gas-phase ion-pair formation e⁻ + AsH(tBu) → AsH⁻ + tBu⁺ + e⁻ | B2GP-PLYP-D3(BJ)//ωB97X-D3(BJ) (remark: not checked against measurements) | 0 K thermochemical limit for the reaction 7.95 eV
gas-phase dissociative electron attachment e⁻ + CuCp(OH) → Cu(OH)⁻ + Cp | ωB97M-V//ωB97X-D3(BJ) (remark: not checked against measurements; the double hybrid and the other functionals disagree) | 0 K thermochemical limit for the reaction 1.16 eV
the gas-phase dissociative ionization e⁻ + BeO → Be + O⁺ + 2 e⁻ | PBE0-D3(BJ)//ωB97X-D3(BJ) (remark: not checked against measurements) | 0 K thermochemical limit for the reaction 18.23 eV
the gas-phase ion-pair formation e⁻ + BMe2(OH2) → BMe(OH2)⁺ + CH3⁻ + e⁻ | ωB97M-V//ωB97X-D3(BJ) (remark: not checked against measurements) | 0 K thermochemical limit for the reaction 9.58 eV
Cl⁻ production by DEA to gas-phase FeCl(CO)<sub>2</sub> with Fe(CO)<sub>2</sub> as the neutral fragment | B2GP-PLYP-D3(BJ)//ωB97X-D3(BJ) (remark: not checked against measurements; the double hybrid and the other functionals disagree; a ground state's spin is unsure; spin-contaminated) | 0 K thermochemical limit for the reaction -0.07 eV
gas-phase dissociative electron attachment e⁻ + GaMe2(OSiH3) → GaMe2 + SiH3O⁻ | PBE0-D3(BJ)//ωB97X-D3(BJ) (remark: not checked against measurements) | 0 K thermochemical limit for the reaction 1.67 eV
gas-phase dissociative ionization e⁻ + Pt(CO)2(SMe2) → Pt(CO)2 + Me2S⁺ + 2 e⁻ | B2GP-PLYP-D3(BJ)//ωB97X-D3(BJ) (remark: not checked against measurements) | 0 K thermochemical limit for the reaction 9.37 eV
gas-phase DI process e⁻ + HfO(OH)<sub>2</sub> → 2e⁻ + HfO(OH)⁺ + OH | PBE0-D3(BJ)//ωB97X-D3(BJ) (remark: not checked against measurements) | 0 K thermochemical limit for the reaction 12.27 eV
gas-phase dissociative electron attachment e⁻ + InHMe → InMe + H⁻ | r²SCAN-D4//ωB97X-D3(BJ) (remark: not checked against measurements) | 0 K thermochemical limit for the reaction 0.83 eV
gas-phase dissociative electron attachment e⁻ + HfPhCl3 → HfPhCl2 + Cl⁻ | B2GP-PLYP-D3(BJ)//ωB97X-D3(BJ) (remark: not checked against measurements) | 0 K thermochemical limit for the reaction 1.93 eV
ionizing collision of an electron with a free WCl<sub>3</sub>Br<sub>2</sub> molecule producing WCl<sub>3</sub>Br + Br⁺ + 2e | r²SCAN-D4//ωB97X-D3(BJ) (remark: not checked against measurements) | 0 K thermochemical limit for the reaction 14.08 eV
gas-phase DI process e⁻ + CH<sub>2</sub>FCH<sub>2</sub> → 2e⁻ + CH<sub>2</sub>F⁺ + CH<sub>2</sub>, parent molecule: 2-fluoroethyl radical | PBE0-D3(BJ)//ωB97X-D3(BJ) (remark: not checked against measurements) | 0 K thermochemical limit for the reaction 13.41 eV
gas-phase dissociative electron attachment e⁻ + PhSH → Ph⁻ + SH, parent molecule: benzenethiol | CCSD(T)//ωB97X-D3(BJ) (remark: not checked against measurements) | 0 K thermochemical limit for the reaction 2.59 eV
gas-phase dissociative ionization e⁻ + RuCpH(CO)2 → RuH(CO)2⁺ + Cp + 2 e⁻ | r²SCAN-D4//ωB97X-D3(BJ) (remark: not checked against measurements) | 0 K thermochemical limit for the reaction 11.94 eV
the gas-phase ion-pair formation e⁻ + BH(NEtMe) → B(NEtMe)⁺ + H⁻ + e⁻ | r²SCAN-D4//ωB97X-D3(BJ) (remark: not checked against measurements) | 0 K thermochemical limit for the reaction 10.21 eV
dissociative ionization of gas-phase SiF<sub>3</sub>(NH<sub>3</sub>) by electron impact to give SiF<sub>2</sub>(NH<sub>3</sub>)⁺ + F + 2e⁻ | PBE0-D3(BJ)//ωB97X-D3(BJ) (remark: not checked against measurements) | 0 K thermochemical limit for the reaction 12.15 eV
the gas-phase dissociative electron attachment e⁻ + HfCl3(Me-amd) → HfCl2(Me-amd)⁻ + Cl, Me-amd: N,N'-dimethylacetamidinato | PBE0-D3(BJ)//ωB97X-D3(BJ) (remark: not checked against measurements) | 0 K thermochemical limit for the reaction 4.73 eV
reaction Ir(C<sub>2</sub>H<sub>4</sub>)<sub>2</sub>(g) + e⁻ → Ir(C<sub>2</sub>H<sub>4</sub>)⁻(g) + C<sub>2</sub>H<sub>4</sub>⁺(g) + e⁻ | B2GP-PLYP-D3(BJ)//ωB97X-D3(BJ) (remark: not checked against measurements; a ground state's spin is unsure) | 0 K thermochemical limit for the reaction 12.13 eV
dissociative electron capture by gaseous TaFCl to give TaF⁻ and atomic chlorine | B2GP-PLYP-D3(BJ)//ωB97X-D3(BJ) (remark: not checked against measurements; a ground state's spin is unsure) | 0 K thermochemical limit for the reaction 4.50 eV
the gas-phase dissociative ionization e⁻ + SnH2I → SnH2 + I⁺ + 2 e⁻ | PBE0-D3(BJ)//ωB97X-D3(BJ) (remark: not checked against measurements) | 0 K thermochemical limit for the reaction 12.22 eV
dissociative electron capture by gaseous VCl<sub>3</sub>(SH) to give VCl<sub>2</sub>(SH)⁻ and atomic chlorine | PBE0-D3(BJ)//ωB97X-D3(BJ) (remark: not checked against measurements) | 0 K thermochemical limit for the reaction 0.56 eV
gas-phase dissociative electron attachment e⁻ + Cu(acac)(NH3) → Cu(NH3) + acac⁻, acac: acetylacetonato | r²SCAN-D4//ωB97X-D3(BJ) (remark: not checked against measurements) | 0 K thermochemical limit for the reaction 1.36 eV
dissociative electron ionization of gaseous C<sub>2</sub>F<sub>5</sub>CH<sub>2</sub>OH to OH, rearranged CF<sub>3</sub>CF<sub>2</sub>CH<sub>2</sub>⁺ and 2e⁻, parent molecule: 2,2,3,3,3-pentafluoro-1-propanol | PBE0-D3(BJ)//ωB97X-D3(BJ) | 0 K thermochemical limit for the reaction 11.95 eV
gas-phase ion-pair formation e⁻ + Sn(OEt) → Sn⁻ + OEt⁺ (rearranged) + e⁻ | PBE0-D3(BJ)//ωB97X-D3(BJ) (remark: not checked against measurements) | 0 K thermochemical limit for the reaction 8.14 eV
the gas-phase dissociative ionization e⁻ + BCl(OMe) → B(OMe)⁺ + Cl + 2 e⁻ | B2GP-PLYP-D3(BJ)//ωB97X-D3(BJ) (remark: not checked against measurements) | 0 K thermochemical limit for the reaction 11.98 eV
gas-phase dissociative ionization e⁻ + Si(vinyl)Cl2 → SiCl2⁺ + C2H3 + 2 e⁻ | r²SCAN-D4//ωB97X-D3(BJ) (remark: not checked against measurements) | 0 K thermochemical limit for the reaction 11.80 eV
the gas-phase dissociative electron attachment e⁻ + GaBr3(PMe3) → GaBr3⁻ + PMe3 | B2GP-PLYP-D3(BJ)//ωB97X-D3(BJ) (remark: not checked against measurements) | 0 K thermochemical limit for the reaction -0.32 eV
gas-phase dissociative ionization e⁻ + InMe2(OMe) → InMe(OMe)⁺ + CH3 + 2 e⁻ | r²SCAN-D4//ωB97X-D3(BJ) (remark: not checked against measurements) | 0 K thermochemical limit for the reaction 9.00 eV
gas-phase dissociative electron attachment e⁻ + GeH3(NEt2) → GeH2(NEt2) + H⁻ | ωB97M-V//ωB97X-D3(BJ) (remark: not checked against measurements) | 0 K thermochemical limit for the reaction 2.56 eV
the gas-phase dissociative electron attachment e⁻ + WO(OMe) → W(OMe) + O⁻ | CCSD(T)//ωB97X-D3(BJ) (remark: not checked against measurements; a ground state's spin is unsure) | 0 K thermochemical limit for the reaction 6.29 eV
the gas-phase dissociative ionization e⁻ + RhCp(CO)(PH3) → Rh(CO)(PH3) + Cp⁺ + 2 e⁻ | ωB97M-V//ωB97X-D3(BJ) (remark: not checked against measurements) | 0 K thermochemical limit for the reaction 11.73 eV
gas-phase DEA channel HfCl<sub>4</sub>(thf) + e⁻ → Cl⁻ + HfCl<sub>3</sub>(thf), thf: tetrahydrofuran | ωB97M-V//ωB97X-D3(BJ) (remark: not checked against measurements) | 0 K thermochemical limit for the reaction 1.59 eV